CH3C(CH2)CH2 adsorbed on Mo(111)
functional: rev-vdW-DF2
shortest C-Mo distance (adsorbate C, surface Mo): 2.20 Å
longest C-C bond length in the adsorbate: 1.51 Å